Formula	System	Theory	Remark	Electron affinity (from the bulk band edge, mean of both faces) [eV]
a free-standing (-111) film of 10 cation layers cut from monoclinic (P21/c) HfO2	bare	one-shot HSE06 on r2SCAN+rVV10 orbitals and geometries	not checked against measurements; the k-mesh can miss a band edge	2.28